PBEsol run on ZnB4O7 [Cmcm], Al substituting for B (site 1 of 2), 1 in 16 (remark: doubtful: two programs disagree under PBEsol) finished: ΔE_sub = -0.83 eV
PET-MAD-S 1.6 (machine-learned potential) run on HfTa5C6 [P-3m1], neutral Hf vacancy, 48-atom cell, from the pure elements finished: defect formation energy = 6.19 eV
HSE06 run on AgMgSr, slab cut parallel to the (100) plane, slab thickness of about 8 Å, indexed in the ordered cell, Ag atoms nearest the surface replaced with Cu finished: E_vac − EF = 3.16 eV
r2SCAN run on monoclinic Co2GaY2 [No. 15] finished: mean separation ⟨d⟩ between gallium and its 4 closest neighbors = 2.553 Å
HSE06 run on tetragonal Ba2Mg4SbSn3 [No. 115], neutral antimony antisite on the magnesium site (Sb(Mg)) (site 1 of 3), supercell size: 40 atoms (remark: doubtful) finished: DOS near EF (about ±0.4 eV) = 0.155 states/eV per atom
HSE06 run on tetragonal La4OZn2(001) slab [No. 139], 21.8 Å slab finished: DOS near EF (about ±0.2 eV) = 0.522 states/eV per atom
HSE06 run on triclinic Mo9Ta2(100) slab [No. 2], 15.5 Å slab finished: calculated energy gap = 0.00 eV
r2SCAN run on monoclinic AuSbSnTe3 [No. 11] (remark: doubtful: it includes the strain energy of another functional's geometry) finished: ΔHf = -0.07 eV atom⁻¹
r2SCAN run on orthorhombic Ga2In2PdSr [No. 36] finished: mass density = 6.959 g cm⁻³, mean nearest-neighbour distance = 2.799 Å, cell length a = 4.435 Å, cell parameter along the b axis = 16.90 Å, lattice parameter c = 7.170 Å, nearest-neighbor distance averaged over In atoms = 2.698 Å
PBEsol run on MnSn2 [I4/mcm] finished: DOS near EF (about ±0.4 eV) = 0.618 states/eV per atom, spin polarization near EF = -27.76 %, maximum atom-resolved spin moment = 2.172 μB [lab value: ordered moment 2.3 μB (tetragonal, for Mn, neutron diffraction)]
SevenNet-l3i5 (machine-learned potential) run on tetragonal Pt5Ti4Zn [No. 123] finished: volume = 15.5 A^3/atom
PET-OMat-S (machine-learned potential) run on orthorhombic NiO3Se(100) slab [No. 62], 5.8 Å slab (remark: not the ground state) finished: surface energy σ = 0.53 J m-2
r²SCAN+D3(BJ) run on monoclinic Ga2S4Te [No. 12] finished: mass density = 4.018 g cm⁻³, mean nearest-neighbour distance = 2.317 Å, cell length a = 11.84 Å, cell parameter along the b axis = 3.723 Å, lattice parameter c = 9.085 Å, lattice angle β of the conventional cell = 125.3 deg
rev-vdW-DF2 run on rhombohedral AuPd2Sn4 [No. 166], neutral vacancy on the tin sublattice (V(Sn)) (6-fold site), supercell size: 28 atoms finished: DOS near EF (about ±0.4 eV) = 0.381 states/eV per atom
r²SCAN+D3(BJ)-ATM run on alpha-O4TeV finished: maximum atom-resolved spin moment = 0.805 μB
N12 run on Ni2SnSb, (010) film, about 10 Å thick (on the ordered crystal's own axes) finished: E_vac − EF = 4.09 eV
r²SCAN-L run on monoclinic ordered In0.5Ga0.5As0.5Sb0.5 [No. 8] finished: calculated energy gap = 0.00 eV
HSE12s run on tetragonal Al2Co3Mo [No. 123] finished: DOS near EF (about ±0.4 eV) = 0.191 states/eV per atom
r2SCAN run on gamma-LiFeO2 [I41/amd], (001) surface, 6.1 Å film finished: DOS near EF (about ±0.2 eV) = 0.236 states/eV per atom, spin polarization near EF = -67.31 %, maximum atom-resolved spin moment = 4.107 μB
PET-OMat-S (machine-learned potential) run on δ′-NbN [P63/mmc], Pb substituting for Nb, 1 in 18 finished: ΔE_sub = 5.51 eV
PBEsol run on monoclinic Cu2HgSeSnTe3 [No. 8], sulfur dopant on a selenium site (S(Se)), 1 of 4 replaced finished: ΔE_sub = -0.08 eV
vdW-DF-C09 run on zeta-Cu10Sn3 [No. 176] finished: DOS near EF (about ±0.4 eV) = 0.224 states/eV per atom
r2SCAN run on hexagonal Hf3In3Ti2 [No. 193], neutral vacancy on the indium sublattice (V(In)), 32-atom supercell, referenced to the pure elements finished: defect formation energy = 3.21 eV
r²SCAN+D3(BJ)-ATM run on rhombohedral AsGa2In2N3(11-20) slab [No. 160], 8.9 Å slab (remark: doubtful: it includes the strain energy of another functional's geometry) finished: surface energy σ = 0.93 J m-2
r2SCAN run on monoclinic Ca3Ga2Ge4(010) slab [No. 12], 8.2 Å slab (remark: doubtful: the cells may differ in a second way, such as a distortion that only some of them made, so their differences needn't come from the stated change) finished: DOS near EF (about ±0.2 eV) = 0.240 states/eV per atom
r²SCAN+D4 run on orthorhombic BaLaNO [No. 26], phosphorus dopant on a nitrogen site (P(N)), 25% P substitution finished: calculated max. energy gap near EF = 1.639 eV, calculated electronic gap between occupied and empty levels = 1.639 eV
PET-OMAD-S (machine-learned potential) run on Mo3Ge4Si2 [C2/m], Ga substituting for Ge (next to 3 Ge, 5 Mo and 2 Si), 1 in 12 finished: ΔE_sub = -0.06 eV
r²SCAN+D3(BJ) run on rhombohedral Mg3S2Se5Zn4 [No. 160], neutral vacancy on the zinc sublattice (V(Zn)) (site 3 of 4), supercell size: 42 atoms (remark: doubtful: the moment doesn't fit the electron count, so bands are partly filled on this k-mesh) finished: calculated max. energy gap near EF = 1.781 eV, calculated electronic gap between occupied and empty levels = 0.000 eV
PBEsol run on trigonal N4Nb3V(11-20) slab [No. 156], 6.2 Å slab finished: ionization potential (IP) = 4.17 eV
r2SCAN run on rhombohedral Al2C3HfTi4 [No. 160], silicon dopant on an aluminum site (Si(Al)) (next to 6 Al, 3 Hf and 3 Ti), 1 of 8 replaced finished: cell length a = 3.108 Å, lattice parameter c = 48.63 Å, average distance from the impurity site to the 12 nearest atoms = 2.993 Å, ΔV/V (per-atom volumes) = -0.802 %
r2SCAN run on tetragonal Co2HfSi2 [No. 139], zirconium dopant on a hafnium site (Zr(Hf)), 1 of 5 replaced finished: cell length a = 3.703 Å, lattice parameter c = 9.562 Å, average distance from the impurity site to the 16 nearest atoms = 2.948 Å, ΔV/V (per-atom volumes) = 0.326 %
HSE06 run on FePd2Ni7 [P2/m] finished: DOS near EF (about ±0.4 eV) = 0.321 states/eV per atom, spin polarization near EF = -35.13 %, maximum atom-resolved spin moment = 3.421 μB